{"formula": "SiO2 on Si(001) (model 3)", "case": "Si atom (bonded to 3 Si at 2.30 to 2.42 Å; 2.5 Å from the defect's centre; 2.3 Å into the Si from the interface) at a Si vacancy with added 2 H (charge -1; spin moment 1 μB; 3.4 Å into the Si from the interface) in a stack", "xc": "PBEsol ΔSCF on HSE06 geometries", "remark": "atoms' shifts narrowly missed their lab check; one small model of the interface; the mean of any spin-split line; the frozen core made Si's shifts 12% too large in test molecules", "Si 2p XPS chemical shift from the mean binding energy inside the defect-free silicon [eV]": -0.96}